methylated amorphous SiO2 with 2.8 Si-CH3/nm² and 1.4 OH/nm² (model of SiOCH), tetrakis(dimethylamido)hafnium adsorbed on a full inhibitor layer of (dimethylamino)trimethylsilane (bound by SiMe3(NMe2) + H* → SiC3H9* + C2H7N; 0.7 per nm²), slab cell with a surface area of 1.45 nm² by transition-state theory on HSE06-D3(BJ)//r2SCAN+rVV10 (remark: not checked against measurements; one patch of a glass that a learned potential made; the slab may have a lower form; with estimated vibrations) => Arrhenius activation energy of molecular desorption (250 °C) 0.84 eV, log10 of the rate constant of molecular desorption in s⁻¹ (150 °C) 9.0, log10 of the rate constant of molecular desorption in s⁻¹ (250 °C) 11.0, log10 of the rate constant of molecular desorption in s⁻¹ (350 °C) 12.2